RuIrO4 in P-421m
functional: GGA-PBEsol
E_form: -1.04 eV atom⁻¹

InBNSb in No. 156, Si substituting for N, ε_biaxial = -1.2%, strain plane (0001) in the ordered-cell basis, Si doping level 25%
functional: GGA-PBEsol
DOS within ~0.4 eV of EF: 0.180 states/eV per atom

ordered InSe0.875S0.125 in No. 6
functional: PET-OMAD-S+D3(BJ) (machine-learned potential)
compression modulus: 35 GPa

hcp Cu, (0001) surface, 22.7-Å-thick slab
functional: GGA-PBEsol
specific surface energy: 1.63 J/m2
experiment: Cu (Fm-3m): mean surface energy = 1.73 J/m² (at high temperature, in vacuum or inert gas, zero creep)

HfVSe4 in P2/m, sheet, 1 layer
functional: DFT-LDA
magnetization M: 0.19 Bohr magnetons per atom

InAl2Sb3 in Imm2, (010) surface, 6.7 Å film
functional: r2SCAN meta-GGA
valence band maximum below the vacuum level: 4.99 eV

NbW2Mo intermetallic in No. 47, Ta substituting for Nb, doped with 25% tantalum
functional: r2SCAN meta-GGA
DOS within ~0.4 eV of EF: 0.421 states/eV per atom

TaNbSi4 in P2, W substituting for Nb (site 1 of 2), 1 in 6
functional: GGA-PBEsol
DOS within ~0.4 eV of EF: 0.313 states/eV per atom

ordered W0.5Mo0.5SSe in No. 156, neutral interstitial O, pure-element reservoirs, 36-atom supercell
functional: r2SCAN+D3(BJ)
defect formation enthalpy ΔHf: 0.09 eV

Pt2Co2Cu11Ni intermetallic in No. 139
functional: EAM (force field)
transverse elastic wave velocity in the polycrystal: 2.270 km s⁻¹
ΘD (elastic): 334.8 K

InAlO3 in R3c
functional: HSE06@PBE
computed Eg^dir: 4.037 eV

B1 BaS
functional: BLYP+D3(BJ)
computed band-gap energy: 2.32 eV
experiment: band gap = 3.78 eV (rock salt, indirect)

ordered Ge0.8Si0.2 in No. 12, (100) surface, H-capped slab of thickness 5.7 Å
functional: GGA-PBEsol
excess energy per unit surface area vs. the bulk and free H2 molecules: 0.411 J/m2

wurtzite ZnS, (10-10) surface, 9.8-Å-thick slab
functional: GGA-PBE
E_vac − E_CBM: 3.62 eV
experiment: ZnS (cubic, F-43m): electron affinity = 3.9 eV (298 K)

W2MoSi6 in C2/m, (001) surface, 4.5 Å film
functional: WC
DOS within ~0.2 eV of EF: 0.557 states/eV per atom

ordered In0.5Ga0.5S in No. 160
functional: PBE+D3(BJ)
a: 3.721 Å
length of lattice vector c: 23.59 Å
density ρ: 4.379 g/cm^3
average nearest-neighbor distance ⟨dNN⟩: 2.440 Å
average spacing between adjacent layers: 7.862 Å

ordered Sn0.2Si0.1Ge0.7 in No. 8, neutral Sn vacancy (next to 3 Ge and 1 Si), pure-element reservoirs, 30-atom supercell
functional: DFT-LDA
remark: doubtful: it includes the strain energy of another functional's geometry
defect formation enthalpy ΔHf: 3.12 eV

CsCl-type LiPd, (110) surface, 8.3-Å-thick slab
functional: PET-OMat-S (machine-learned potential)
specific surface energy: 1.00 J/m2

WSTe in No. 160, two-dimensional (2D) nanosheet, 3-layer
functional: rev-vdW-DF2
remark: doubtful
work function: 5.82 eV

TaWS3Se in No. 156, Nb substituting for Ta, doped with 25% niobium
functional: PBE+D3(BJ)
DOS within ~0.4 eV of EF: 0.351 states/eV per atom

HfAl3 in C2/m, Ga substituting for Al (site 1 of 3), 1 in 24
functional: DFT-LDA
DOS within ~0.4 eV of EF: 0.267 states/eV per atom

AuIn2, (111) film, about 11 Å thick, with Sn for the outermost In
functional: GGA-PBE
remark: doubtful
DOS within ~0.2 eV of EF: 0.406 states/eV per atom

Ga5AlN6 in Cm, In substituting for Ga (site 2 of 5), 1 in 20
functional: GGA-PBEsol
remark: doubtful: it includes the strain energy of another functional's geometry
substitution energy: 1.64 eV

Na4Ta2NbBiO12 in No. 139
functional: GGA-PBEsol
remark: doubtful: it includes the strain energy of another functional's geometry
Na2TaNbO6–Na2TaBiO6 mixing energy (P4/mmm endmembers as reference): -14.67 meV/atom